Relaxed structures from a DFT study of interstitial H near the interface of Al2O3 on Ge(001)

They can include metastable forms and reference structures, such as a clean host or a free molecule. Learned potentials proposed many of the starting structures, and made any amorphous part.

A periodic cell (Al52Ge96H5O90, net moment 1 μB), relaxed in r2SCAN:
243
Lattice="11.3521 0 0 0 11.3521 0 0.9681 0.4424 29.8057" pbc="T T T"
O 8.512 8.746 0.07
Ge 5 10.576 0.398
Ge 2.046 1.967 0.506
Ge 4.381 4.244 0.472
Ge 7.433 1.434 0.648
Ge 10.58 4.898 0.709
Ge 1.053 6.569 0.791
Ge 7.447 7.449 0.824
Ge 9.859 9.72 0.863
Ge 3.34 0.326 1.871
Ge 5.954 2.946 1.907
Ge 0.284 3.052 1.893
Ge 3.068 5.784 1.914
Ge 5.822 8.814 1.968
Ge 8.72 0.073 2.142
Ge 8.837 5.862 2.093
Ge 0.22 8.488 2.068
Ge 1.748 10.136 3.205
Ge 10.223 1.572 3.321
Ge 4.456 7.273 3.325
Ge 1.753 4.352 3.416
Ge 7.32 4.421 3.358
Ge 4.621 1.593 3.488
Ge 7.324 10.01 3.536
Ge 10.174 7.242 3.616
Ge 0.281 0.14 4.691
Ge 3.168 3.009 4.843
Ge 8.783 2.989 4.766
Ge 5.927 5.865 4.773
Ge 3.065 8.691 4.765
Ge 5.98 0.145 4.91
Ge 0.306 5.757 4.858
Ge 8.761 8.653 4.973
Ge 1.487 1.756 6.054
Ge 10.173 4.402 6.242
Ge 1.695 7.239 6.237
Ge 4.574 9.999 6.234
Ge 10.25 10.115 6.247
Ge 7.423 1.571 6.271
Ge 4.559 4.435 6.258
Ge 7.346 7.192 6.309
H 2.38 0.823 7.073
Ge 8.842 0.158 7.692
Ge 5.989 2.993 7.669
Ge 11.562 3.031 7.674
Ge 3.137 5.842 7.668
Ge 8.798 5.802 7.678
Ge 0.285 8.65 7.664
Ge 5.966 8.635 7.691
Ge 3.42 11.198 7.966
Ge 10.247 1.558 9.122
Ge 1.716 4.396 9.08
Ge 7.424 4.37 9.107
Ge 4.547 7.236 9.107
Ge 10.222 7.221 9.113
Ge 7.4 10.071 9.099
Ge 4.649 1.557 9.178
Ge 1.707 9.976 9.158
Ge 3.096 2.926 10.515
Ge 8.82 2.953 10.546
Ge 6.001 5.815 10.467
Ge 11.663 5.805 10.539
Ge 8.8 8.642 10.533
Ge 0.342 11.492 10.502
Ge 3.114 8.589 10.555
Ge 6.066 11.506 10.592
Ge 4.575 4.383 11.822
Ge 4.526 10.072 11.882
Ge 10.248 10.108 11.887
Ge 1.7 1.514 12.017
Ge 10.265 4.342 11.953
Ge 1.708 7.228 12.013
Ge 7.361 7.208 11.957
Ge 7.48 1.553 12.059
Ge 5.95 3.035 13.314
Ge 3.192 5.746 13.278
Ge 8.839 5.777 13.326
Ge 5.884 8.663 13.312
Ge 11.638 8.757 13.356
Ge 3.156 11.424 13.402
Ge 8.994 11.504 13.442
Ge 11.562 2.858 13.465
Ge 7.377 10.084 14.607
Ge 4.668 1.486 14.733
Ge 1.816 4.292 14.658
Ge 10.203 7.302 14.689
Ge 7.461 4.325 14.778
Ge 4.484 7.2 14.76
Ge 1.647 10.15 14.923
Ge 10.144 1.62 15.171
Ge 11.776 5.873 15.832
Ge 6.47 0.488 15.982
Ge 6.272 6.058 15.992
Ge 8.571 8.571 16.036
Ge 3.125 2.778 16.115
Ge 2.782 8.355 16.154
Ge 7.94 2.477 16.376
Ge 0.585 0.436 16.581
O 7.477 7.236 16.683
O 1.5 7.055 16.829
H 11.046 5.188 17.001
O 1.791 1.897 17.109
O 6.384 3.138 17.375
O 9.111 9.499 17.387
H 5.965 11.515 17.376
O 3.585 9.125 17.467
O 3.595 3.549 17.651
O 5.781 5.848 17.721
O 8.709 2.323 18.061
O 11.718 10.99 18.094
O 6.48 9.152 18.196
Al 5.252 4.223 18.397
Al 6.602 7.346 18.546
Al 1.846 3.142 18.575
Al 0.996 6.751 18.591
Al 4.786 9.174 18.688
O 1.692 5.082 18.811
Al 7.051 2.408 18.979
O 11.414 3.054 18.982
Al 8.351 9.367 18.991
O 5.776 1.276 19.219
O 1.276 8.317 19.201
O 10.753 6.201 19.331
O 8.141 7.572 19.392
Al 11.701 9.77 19.39
Al 9.869 2.214 19.536
O 5.06 7.675 19.575
O 6.611 3.95 19.73
O 4.368 4.772 19.829
O 10.064 9.159 19.84
O 4.455 10.393 19.925
Al 11.2 4.573 20.035
O 7.704 10.651 20.048
O 2.494 3.004 20.227
Al 6.02 11.291 20.219
O 8.106 1.882 20.349
Al 2.712 4.92 20.337
Al 9.786 7.429 20.327
O 10.261 0.69 20.552
O 9.768 3.732 20.683
O 1.356 10.692 20.7
Al 5.624 4.42 21.136
O 2.958 6.568 21.088
Al 3.095 10.473 21.086
O 1.06 4.961 21.286
Al 4.527 7.493 21.265
Al 8.544 11.659 21.35
Al 8.405 3.114 21.607
Al 11.615 0.436 21.652
O 5.653 6.119 21.699
O 11.167 7.375 21.721
O 8.774 6.966 21.814
Al 2.721 2.384 21.874
Al 1.397 6.611 21.927
O 3.445 0.648 22.018
O 3.51 8.986 22
O 6.259 11.518 21.995
O 4.568 3.291 22.063
O 6.241 8.508 22.108
O 0.961 1.892 22.323
O 7.26 4.206 22.34
Al 7.072 6.974 22.28
O 8.812 1.664 22.576
O 8.496 10.331 22.677
Al 4.903 0.598 23.065
Al 10.034 7.097 23.053
Al 6.755 9.865 23.11
O 11.26 10.885 23.154
O 2.571 3.247 23.497
O 1.717 6.701 23.591
Al 4.293 3.456 23.811
Al 3.845 9.063 23.755
O 5.104 10.373 23.871
Al 0.891 2.689 24.048
O 7.391 6.435 23.951
Al 9.749 10.244 23.975
Al 7.108 4.58 24.098
O 10.376 5.777 24.227
O 9.993 8.448 24.178
O 4.822 1.825 24.317
Al 8.856 1.828 24.289
O 10.285 2.888 24.433
O 4.434 7.594 24.377
O 5.301 4.768 24.523
O 7.364 2.756 24.577
O 2.577 10.014 24.631
Al 1.037 10.908 24.556
Al 12.123 5.916 24.72
O 7.134 9.114 24.836
O 9.014 11.561 25.002
O 1.308 1.228 25.054
O 0.868 4.232 25.181
Al 9.926 4.397 25.393
Al 4.897 6.337 25.429
Al 7.64 7.461 25.371
O 11.205 10.063 25.583
O 8.148 4.71 25.676
Al 10.712 8.25 25.939
Al 5.164 1.467 26.059
O 12.008 6.971 26.139
O 6.567 11.727 26.186
Al 7.292 3.239 26.333
Al 6.413 9.968 26.27
O 9.04 7.629 26.413
Al 3.236 10.14 26.355
O 3.713 0.57 26.456
O 6.334 6.878 26.465
O 2.756 3.086 26.654
O 3.763 5.873 26.707
Al 8.381 11.673 26.741
Al 2.114 1.432 26.759
O 5.642 2.98 26.823
O 8.498 2.143 26.921
O 2.753 8.499 26.945
Al 0.906 3.832 26.958
O 10.444 4.051 27.049
O 4.871 9.594 26.958
O 1.684 10.962 27.223
Al 2.136 6.827 27.256
O 7.906 9.953 27.327
Al 11.254 10.568 27.433
O 11.928 2.16 27.493
Al 3.463 4.341 27.6
O 9.972 11.738 27.585
O 10.707 8.9 27.656
Al 10.13 2.273 27.766
O 1.773 5.081 27.863
Al 8.975 8.658 27.946
Al 6.386 6.816 28.271
Al 3.874 8.609 28.419
O 6.237 5.178 28.867
O 7.989 7.452 28.898
H 5.529 10.513 28.857
O 2.607 1.353 28.98
O 2.526 7.334 28.955
Al 2.127 11.032 28.99
H 10.956 5.069 29.146
O 5.232 7.774 29.064
O 11.763 10.792 29.302
O 9.592 2.608 29.428
O 3.947 3.773 29.355
O 3.29 9.912 29.45
O 7.272 0.771 29.614

A periodic cell (Al52Ge96H5O90, charge -1), relaxed in r2SCAN:
243
Lattice="11.3521 0 0 0 11.3521 0 0.9681 0.4424 29.8057" pbc="T T T"
O 8.521 8.741 0.07
Ge 5.015 10.581 0.409
Ge 2.057 1.955 0.519
Ge 4.395 4.23 0.482
Ge 7.465 1.426 0.673
Ge 10.591 4.884 0.729
Ge 1.074 6.541 0.809
Ge 7.458 7.443 0.832
Ge 9.874 9.705 0.875
Ge 3.353 0.318 1.89
Ge 5.976 2.938 1.918
Ge 0.293 3.036 1.911
Ge 3.074 5.739 1.955
Ge 5.831 8.814 1.965
Ge 8.85 5.855 2.103
Ge 0.238 8.469 2.074
Ge 8.754 0.064 2.172
Ge 1.745 10.125 3.217
Ge 4.464 7.271 3.313
Ge 10.264 1.557 3.361
Ge 7.336 4.419 3.371
Ge 4.631 1.601 3.5
Ge 1.759 4.302 3.465
Ge 7.329 10.006 3.545
Ge 10.187 7.232 3.629
Ge 0.336 0.143 4.748
Ge 8.804 2.979 4.778
Ge 5.927 5.88 4.76
Ge 3.079 8.682 4.759
Ge 5.978 0.138 4.918
Ge 3.161 2.945 4.914
Ge 0.317 5.747 4.878
Ge 8.769 8.65 4.98
Ge 4.58 4.448 6.234
Ge 4.533 10.027 6.244
Ge 1.71 1.497 6.258
Ge 7.448 1.553 6.276
Ge 10.221 4.356 6.266
Ge 1.703 7.243 6.25
Ge 7.343 7.199 6.308
Ge 10.255 10.11 6.253
Ge 6.044 3.036 7.625
Ge 3.09 11.39 7.647
Ge 8.839 0.133 7.711
Ge 0.291 2.941 7.674
Ge 3.138 5.825 7.67
Ge 8.81 5.788 7.681
Ge 0.269 8.644 7.673
Ge 5.959 8.658 7.7
H 3.237 2.859 7.859
Ge 4.214 1.885 8.78
Ge 10.232 1.569 9.126
Ge 1.693 4.404 9.095
Ge 7.429 4.377 9.118
Ge 10.184 7.243 9.12
Ge 4.527 7.25 9.097
Ge 1.695 10.033 9.101
Ge 7.34 10.119 9.141
Ge 5.885 0.328 10.395
Ge 5.98 5.824 10.459
Ge 11.63 5.834 10.522
Ge 3.114 8.653 10.524
Ge 8.762 8.667 10.525
Ge 11.673 11.498 10.5
Ge 8.799 2.949 10.564
Ge 3.03 2.987 10.603
Ge 4.575 4.398 11.85
Ge 4.564 10.131 11.825
Ge 10.252 4.353 11.947
Ge 7.343 7.214 11.95
Ge 10.23 10.112 11.882
Ge 1.671 1.509 12.046
Ge 7.408 1.501 11.988
Ge 1.698 7.267 11.966
Ge 5.961 3.025 13.3
Ge 3.179 5.786 13.264
Ge 8.821 5.778 13.32
Ge 5.861 8.683 13.281
Ge 11.629 8.764 13.345
Ge 3.16 11.413 13.386
Ge 8.956 11.514 13.413
Ge 11.536 2.868 13.475
Ge 1.802 4.314 14.64
Ge 7.354 10.09 14.593
Ge 4.653 1.496 14.717
Ge 10.188 7.31 14.676
Ge 7.454 4.318 14.778
Ge 4.478 7.223 14.753
Ge 1.645 10.156 14.912
Ge 10.124 1.601 15.156
Ge 11.761 5.886 15.824
Ge 6.453 0.498 15.971
Ge 6.256 6.055 15.982
Ge 8.553 8.578 16.022
Ge 3.115 2.794 16.099
Ge 2.78 8.366 16.152
Ge 7.957 2.463 16.361
Ge 0.578 0.433 16.568
O 7.462 7.237 16.68
O 1.49 7.063 16.829
H 11.04 5.198 16.998
O 1.781 1.906 17.096
O 6.378 3.134 17.384
O 9.104 9.491 17.382
H 5.948 11.503 17.359
O 3.572 9.126 17.482
O 3.585 3.551 17.648
O 5.774 5.846 17.719
O 8.71 2.321 18.061
O 11.72 10.989 18.09
O 6.479 9.153 18.2
Al 5.252 4.219 18.389
Al 6.604 7.342 18.53
Al 1.85 3.137 18.565
Al 0.99 6.752 18.582
Al 4.786 9.172 18.687
O 1.685 5.082 18.814
Al 7.051 2.41 18.973
O 11.417 3.049 18.982
Al 8.346 9.365 18.983
O 5.772 1.286 19.241
O 1.27 8.31 19.212
O 10.75 6.199 19.331
O 8.138 7.569 19.392
Al 11.7 9.769 19.383
Al 9.87 2.212 19.529
O 5.062 7.672 19.574
O 6.621 3.953 19.737
O 4.37 4.764 19.829
O 10.062 9.158 19.838
O 4.459 10.389 19.93
Al 11.205 4.57 20.028
O 7.706 10.649 20.048
O 2.495 3 20.225
Al 6.024 11.29 20.22
O 8.109 1.877 20.346
Al 2.712 4.916 20.331
Al 9.784 7.428 20.323
O 10.265 0.688 20.554
O 9.771 3.731 20.68
O 1.36 10.689 20.699
Al 5.626 4.417 21.133
O 2.961 6.562 21.088
Al 3.098 10.467 21.087
O 1.061 4.957 21.287
Al 4.529 7.487 21.262
Al 8.55 11.659 21.346
Al 8.405 3.114 21.599
Al 11.62 0.433 21.652
O 5.653 6.115 21.703
O 11.169 7.373 21.721
O 8.777 6.963 21.815
Al 2.727 2.382 21.871
Al 1.398 6.607 21.923
O 3.449 0.644 22.02
O 3.513 8.981 22.004
O 6.265 11.511 21.999
O 4.575 3.286 22.065
O 6.247 8.504 22.112
O 0.968 1.887 22.325
O 7.267 4.205 22.344
Al 7.074 6.968 22.28
O 8.814 1.665 22.574
O 8.503 10.33 22.677
Al 4.907 0.591 23.066
Al 10.038 7.093 23.053
Al 6.762 9.862 23.11
O 11.269 10.883 23.157
O 2.579 3.242 23.497
O 1.719 6.698 23.588
Al 4.301 3.45 23.813
Al 3.851 9.056 23.76
O 5.109 10.367 23.871
O 7.397 6.431 23.953
Al 9.758 10.24 23.975
Al 0.9 2.683 24.051
Al 7.114 4.575 24.101
O 10.383 5.774 24.228
O 10.001 8.444 24.178
O 4.829 1.818 24.319
Al 8.863 1.824 24.286
O 10.294 2.883 24.432
O 4.438 7.587 24.384
O 5.308 4.763 24.526
O 7.372 2.751 24.579
O 2.584 10.007 24.638
Al 1.045 10.905 24.562
Al 12.131 5.913 24.722
O 7.141 9.11 24.837
O 9.023 11.558 25
O 1.319 1.225 25.057
O 0.876 4.228 25.181
Al 9.935 4.391 25.392
Al 4.904 6.332 25.437
Al 7.647 7.457 25.374
O 11.213 10.058 25.585
O 8.157 4.704 25.676
Al 10.719 8.246 25.942
Al 5.173 1.459 26.061
O 12.017 6.967 26.14
O 6.577 11.72 26.186
Al 7.303 3.232 26.335
Al 6.422 9.961 26.275
O 9.049 7.626 26.414
Al 3.242 10.132 26.365
O 3.722 0.565 26.46
O 6.343 6.871 26.468
O 2.765 3.084 26.659
O 3.77 5.866 26.714
Al 8.392 11.666 26.742
Al 2.125 1.428 26.771
O 5.654 2.97 26.823
O 8.509 2.137 26.921
O 4.877 9.583 26.948
Al 0.912 3.827 26.959
O 10.451 4.046 27.047
O 2.753 8.493 26.959
O 1.692 10.958 27.227
Al 2.143 6.82 27.27
O 7.917 9.946 27.328
Al 11.264 10.56 27.443
O 11.935 2.156 27.492
Al 3.467 4.337 27.615
O 9.983 11.731 27.583
O 10.717 8.893 27.658
Al 10.139 2.267 27.771
O 1.776 5.077 27.863
Al 8.986 8.652 27.956
Al 6.4 6.81 28.277
Al 3.882 8.598 28.43
O 6.236 5.174 28.866
O 8.004 7.44 28.9
H 5.538 10.536 28.863
O 2.611 1.349 28.981
O 2.554 7.311 28.969
Al 2.134 11.028 28.999
O 5.254 7.782 29.061
H 10.975 5.062 29.161
O 11.77 10.784 29.305
O 9.609 2.598 29.431
O 3.955 3.764 29.359
O 3.299 9.907 29.446
O 7.303 0.765 29.633

A periodic cell (Al52Ge96H5O90, charge -1), relaxed in r2SCAN:
243
Lattice="11.3521 0 0 0 11.3521 0 0.9681 0.4424 29.8057" pbc="T T T"
O 8.539 8.775 0.068
Ge 4.42 4.267 0.448
Ge 5.058 10.606 0.396
Ge 2.109 2.009 0.481
Ge 7.473 1.456 0.653
Ge 10.608 4.912 0.722
Ge 1.078 6.586 0.792
Ge 7.477 7.475 0.833
Ge 9.89 9.744 0.871
Ge 3.359 0.336 1.832
Ge 0.317 3.045 1.864
Ge 5.973 2.961 1.899
Ge 3.099 5.793 1.905
Ge 5.845 8.832 1.968
Ge 8.854 5.872 2.091
Ge 0.245 8.505 2.074
Ge 8.754 0.096 2.159
Ge 1.786 10.151 3.206
Ge 10.269 1.596 3.333
Ge 4.481 7.286 3.325
Ge 1.766 4.359 3.402
Ge 7.339 4.433 3.356
Ge 4.635 1.595 3.466
Ge 7.342 10.029 3.538
Ge 10.191 7.257 3.613
Ge 0.293 0.118 4.69
Ge 3.19 3.016 4.829
Ge 8.789 2.988 4.757
Ge 5.933 5.862 4.769
Ge 3.066 8.678 4.756
Ge 5.987 0.158 4.91
Ge 0.317 5.764 4.854
Ge 8.773 8.664 4.974
Ge 1.501 1.762 6.039
Ge 10.175 4.408 6.236
Ge 1.708 7.24 6.242
Ge 4.57 10.003 6.225
Ge 7.435 1.581 6.272
Ge 4.568 4.439 6.26
Ge 7.351 7.199 6.303
Ge 10.259 10.12 6.262
H 2.389 0.846 7.085
Ge 8.827 0.148 7.689
Ge 5.981 2.982 7.662
Ge 11.557 3.02 7.681
Ge 3.124 5.821 7.664
Ge 8.789 5.798 7.687
Ge 0.276 8.631 7.659
Ge 5.955 8.627 7.695
Ge 3.397 11.209 7.965
Ge 10.232 1.542 9.125
Ge 1.709 4.39 9.091
Ge 7.405 4.362 9.11
Ge 4.532 7.216 9.105
Ge 10.215 7.218 9.123
Ge 7.392 10.064 9.105
Ge 4.644 1.569 9.191
Ge 1.682 9.972 9.158
Ge 3.064 2.903 10.518
Ge 8.801 2.941 10.546
Ge 5.98 5.801 10.475
Ge 11.635 5.782 10.538
Ge 3.095 8.572 10.549
Ge 8.775 8.621 10.532
Ge 11.673 11.481 10.519
Ge 6.03 11.476 10.586
Ge 4.544 4.366 11.824
Ge 4.497 10.054 11.891
Ge 10.215 10.092 11.894
Ge 1.678 1.506 12.036
Ge 7.447 1.538 12.048
Ge 10.242 4.328 11.962
Ge 1.679 7.216 12.01
Ge 7.338 7.198 11.963
Ge 5.921 3.019 13.315
Ge 3.156 5.726 13.281
Ge 8.802 5.752 13.322
Ge 5.846 8.632 13.311
Ge 11.609 8.74 13.364
Ge 3.119 11.399 13.404
Ge 8.945 11.481 13.448
Ge 11.52 2.834 13.474
Ge 7.325 10.06 14.616
Ge 4.635 1.466 14.729
Ge 1.773 4.274 14.664
Ge 10.167 7.276 14.684
Ge 7.447 4.293 14.79
Ge 4.454 7.176 14.769
Ge 1.63 10.127 14.938
Ge 10.112 1.598 15.185
Ge 11.725 5.845 15.84
Ge 6.42 0.462 15.994
Ge 6.241 6.025 15.991
Ge 8.538 8.547 16.03
Ge 3.087 2.754 16.111
Ge 2.752 8.323 16.164
Ge 7.929 2.428 16.379
Ge 0.554 0.404 16.589
O 7.443 7.213 16.689
O 1.444 7.032 16.842
H 10.999 5.158 17.011
O 1.764 1.869 17.119
O 6.367 3.12 17.387
O 9.093 9.468 17.382
H 5.867 11.451 17.359
O 3.557 9.086 17.485
O 3.566 3.527 17.652
O 5.752 5.828 17.725
O 8.697 2.304 18.076
O 11.702 10.97 18.113
O 6.469 9.139 18.2
Al 5.234 4.202 18.395
Al 6.59 7.327 18.535
Al 1.836 3.122 18.576
Al 0.97 6.737 18.594
Al 4.774 9.159 18.687
O 1.669 5.068 18.824
Al 7.041 2.405 18.986
O 11.406 3.038 18.991
Al 8.334 9.354 18.986
O 5.758 1.286 19.246
O 1.26 8.293 19.226
O 10.732 6.186 19.339
O 8.124 7.557 19.395
Al 11.689 9.752 19.402
Al 9.858 2.205 19.539
O 5.053 7.663 19.578
O 6.61 3.953 19.736
O 4.357 4.757 19.831
O 10.048 9.147 19.842
O 4.449 10.384 19.922
Al 11.197 4.561 20.038
O 7.699 10.647 20.043
O 2.486 2.995 20.232
Al 6.015 11.284 20.215
Al 2.701 4.91 20.338
Al 9.77 7.418 20.325
O 8.094 1.877 20.36
O 10.253 0.685 20.561
O 9.763 3.724 20.688
O 1.352 10.684 20.707
Al 5.62 4.42 21.134
O 2.955 6.559 21.088
Al 3.092 10.469 21.086
O 1.052 4.957 21.295
Al 4.519 7.486 21.266
Al 8.534 11.659 21.352
Al 8.399 3.112 21.611
Al 11.613 0.437 21.654
O 5.647 6.117 21.704
O 11.162 7.378 21.718
O 8.771 6.966 21.819
Al 2.726 2.38 21.875
Al 1.391 6.613 21.921
O 3.449 0.645 22.017
O 3.509 8.984 22
O 6.266 11.514 21.993
O 4.572 3.288 22.064
O 6.246 8.51 22.107
O 0.965 1.89 22.325
O 7.263 4.212 22.345
Al 7.068 6.974 22.28
O 8.809 1.665 22.583
O 8.499 10.334 22.679
Al 4.91 0.6 23.061
Al 10.034 7.108 23.053
Al 6.76 9.865 23.11
O 11.264 10.892 23.16
O 2.578 3.249 23.495
O 1.718 6.718 23.583
Al 4.3 3.46 23.812
Al 3.848 9.069 23.755
O 5.11 10.376 23.867
Al 0.897 2.696 24.048
O 7.394 6.444 23.954
Al 9.754 10.254 23.977
Al 7.115 4.586 24.102
O 10.381 5.79 24.224
O 10 8.459 24.179
O 4.838 1.83 24.311
Al 8.865 1.836 24.293
O 10.294 2.896 24.428
O 4.446 7.599 24.364
O 5.308 4.775 24.521
O 7.377 2.767 24.584
O 2.587 10.029 24.628
Al 1.045 10.922 24.56
Al 12.129 5.933 24.716
O 7.147 9.124 24.836
O 9.028 11.57 25.006
O 1.318 1.241 25.056
O 0.872 4.248 25.169
Al 9.94 4.407 25.386
Al 4.916 6.352 25.424
Al 7.659 7.474 25.371
O 11.22 10.074 25.586
O 8.163 4.723 25.674
Al 10.726 8.268 25.942
Al 5.186 1.479 26.054
O 12.019 6.989 26.131
O 6.587 11.739 26.184
Al 7.312 3.254 26.34
Al 6.434 9.981 26.272
O 3.732 0.588 26.447
O 9.057 7.649 26.417
Al 3.251 10.16 26.354
O 6.352 6.892 26.46
O 2.771 3.111 26.63
O 3.775 5.898 26.693
Al 2.138 1.454 26.766
O 5.662 2.991 26.816
Al 8.401 11.687 26.751
O 8.519 2.157 26.923
Al 0.918 3.851 26.948
O 2.766 8.517 26.932
O 4.887 9.606 26.944
O 10.458 4.066 27.041
O 1.705 10.983 27.222
Al 2.148 6.849 27.251
O 7.928 9.969 27.326
Al 11.28 10.583 27.443
O 11.948 2.182 27.488
Al 3.472 4.368 27.58
O 9.997 11.754 27.583
O 10.73 8.915 27.659
Al 10.153 2.289 27.768
O 1.783 5.104 27.842
Al 8.999 8.681 27.957
Al 6.419 6.833 28.269
Al 3.889 8.623 28.41
O 6.31 5.196 28.86
O 2.536 7.359 28.947
O 8.01 7.483 28.902
H 5.585 10.512 28.868
O 2.642 1.391 28.951
O 5.242 7.774 29.044
Al 2.157 11.069 28.993
H 10.988 5.107 29.152
O 3.992 3.825 29.297
O 11.792 10.818 29.303
O 9.629 2.631 29.429
O 3.319 9.938 29.426
O 7.342 0.78 29.59
